Calculated properties

At the r²SCAN, of the electrons alone, at long wavelengths level, cadmium hexafluorozirconate (space group Fm-3m, No. 225) shows a refractive index n of 1.430 and a birefringence of 0.000.
According to HSE06, ilmenite-type lithium metaarsenate has a theoretical direct gap Eg^dir of 6.22 eV, a mass per unit volume of 4.53 g cm⁻³ and a ΔE vs. competing phases of -23 meV/atom. As measured, LiAsO3 (C2/c) has a density of 3.66 g/cm³ (single crystal, pycnometry).
According to HSE06, LiHgB3O6 (space group C2/m) has an ε(0) of 4.
At the r²SCAN, of the electrons alone, at long wavelengths level, NaTaMoO6 (space group R3, No. 146) shows a refractive index n of 2.293 and a birefringence of 0.100.
At the r²SCAN+rVV10 level, TlSnBr2F (space group Imm2, No. 44) shows a mean atomic volume of 27 A^3/atom.
According to r2SCAN, NaCuTiS3 (space group Pnma, No. 62) has a magnetization M of 0.0 Bohr magnetons per atom.
According to r2SCAN, Ba2NiGa (space group Cmcm, No. 63) has a formation energy from the elements of -0.2 eV/atom.
At the PBE level, HfIrAs (space group P6_3mc, No. 186) shows a mass per unit volume of 13.87 g cm⁻³, a ΔE vs. competing phases of 165 meV/atom, a cohesive energy (E_coh) of 6.26 eV/atom and a density of states at the Fermi level of 0.18 per eV per atom.
According to PBE, SrRuSi3 (space group I4mm, No. 107) has a formation energy from the elements of -0.4 eV/atom.
According to PBEsol, with HSE06's band energies, CuAu-ordered copper gallium disulfide (space group P-4m2, No. 115) (carriers: electrons) has a percentage of n-type resistivity due to acoustic-phonon scattering, rounded to the nearest 5% of 0.0 % and an n-type density-of-states effective mass from HSE06 bands of 0.20 m₀.
At the DD-RSH-CAM with spin-orbit coupling level, Bi2Be2O5 (space group C2/c) shows a theoretical band-gap energy of 3.7 eV.
According to r²SCAN+rVV10, for the best-conducting or the mean polarisation, Pt5CdAs (space group P4/mmm, No. 123) has an energy of the first plasmon for the polarisation of highest conductivity or averaged over polarisations of 20.65 eV.
At the r²SCAN, for the best-conducting or the mean polarisation level, Sr2C7P (space group P-1, No. 2) (wavelength: 633, thickness: 10) (remark: above a zero of ε1 at 1.75 eV that is too damped to count) shows an energy of the first plasmon for the polarisation of highest conductivity or averaged over polarisations of 8.04 eV.
At the r²SCAN+rVV10 level, Li5Rh2 (space group P4/mbm, No. 127) shows a max. atomic moment of 0.53 μB, a saturation magnetisation μ_0M_s of 0.00 T, a spin polarization ratio at the Fermi energy (absolute value) of 0.0 % and a min(E_non-FM) − EFM of -12.6 meV per magnetic atom.
According to r2SCAN, Li2BeCl4 (space group I-4) has an ion-clamped dielectric constant (r²SCAN) of 2.52.
At the r2SCAN level, KTl2BS3 (space group Cm) shows a magnetization M of 0.0 Bohr magnetons per atom.